DFT results

Q: What does SCAN give for Bi4Mn6O19 (I23)?
A: The enthalpy of formation is -1.66 eV/atom.

Task: estimate the r2SCAN+rVV10 result for zinc metasilicate (Pnma, orthorhombic).
Answer: total magnetic moment per atom 0.00 μ_B/atom

Task: estimate the r²SCAN result for Al8Rh9Mo63 (P4/mmm, tetragonal).
Answer: mass per unit volume 9.79 g/cm³, E_hull (compound itself excluded from the hull) 56 meV atom⁻¹, cohesive energy 5.59 eV/atom and electronic density of states at the Fermi level N(EF) 0.54 per eV per atom

Task: estimate the r²SCAN result for the AuMnS2(10-11) surface (P63/mmc, hexagonal).
Answer: E_vac − EF 5.05 eV

Q: What does r²SCAN give for Mo2Mn3NiN6 (R3m, rhombohedral)?
A: The compression modulus is 249 GPa.

Q: What does r²SCAN give for Ti12Zr4K2Cs6O35Te (P1, triclinic)?
A: The enthalpy of formation is -3.08 eV/atom.

Q: What does r²SCAN give for CuZr3S6 (P31m)?
A: The volume is 21.1 Å3/atom.

Q: What does HSE give for MgSiB3 (P-3m1, trigonal)?
A: The calculated band gap is 2.12 eV.

Task: estimate the r²SCAN result for Hg2AuAlS4 (I-42m).
Answer: total magnetic moment per atom 0.00 μ_B/atom

Task: estimate the r²SCAN result for the Ta3AlAg3LaO12(11-20) surface (R-3c, rhombohedral).
Answer: specific surface energy 1.10 J/m2

Q: What does HSE give for In2GaO5H (Pmn21, orthorhombic)?
A: The calculated minimum direct band gap is 3.40 eV.

Q: What does r²SCAN give for the FeMn5N2(010) surface (Cmmm, orthorhombic)?
A: The specific surface energy is 0.90 J/m2.

Q: What does r²SCAN give for Ti2NiO6 (P42/mnm, tetragonal)?
A: The enthalpy of formation is -2.42 eV/atom.

Q: What does r²SCAN give for the AlPt6Ni(112) surface (P4/mmm, tetragonal) (remark: on (112), with the saddle 0.29 eV below the gas)?
A: The energy barrier for dissociating gaseous H2O on the surface (r²SCAN) is 0.00 eV.

Q: What does r2SCAN+rVV10 give for AlLiCs2As2 (Ibam, orthorhombic)?
A: The volume is 28.4 Å3/atom.

Q: What does r2SCAN+U+rVV10 give for Cu5CsO3 (P-3m1, trigonal)?
A: The modulus of rigidity is 4 GPa and the Young's modulus is 13 GPa.

Q: What does r²SCAN give for Sc6Ni14PtSi7 (R3m)?
A: The calculated band gap is 0.00 eV.

Task: estimate the r2SCAN+rVV10 result for the AuHg2CsSi2Te6(012) surface (P2/c, monoclinic).
Answer: specific surface energy 0.18 J/m2

Q: What does r²SCAN give for the HfSc2N3(111) surface (P4/nmm, tetragonal)?
A: The specific surface energy is 1.81 J/m2.

Q: What does r²SCAN give for MoV3N5 (P63mc, hexagonal)?
A: The calculated band gap is 0.00 eV.

Q: What does r2SCANh give for Mg16Sb8N23F (P1)?
A: The calculated Eg^SOC is 2.37 eV, the mass per unit volume is 4.38 g/cm³ and the E_hull (compound itself excluded from the hull) is 30 meV atom⁻¹.

Q: What does SCAN give for CrO5P (P4/n, tetragonal)?
A: The enthalpy of formation is -2.14 eV/atom.

Task: estimate the B3LYP result for BeZn8Cu15LaGe7S32 (P1, triclinic).
Answer: volume 20.1 Å3/atom

Task: estimate the r²SCAN result for InGeAsO6 (P321, trigonal).
Answer: electronic contribution to the dielectric constant from r2SCAN 4.05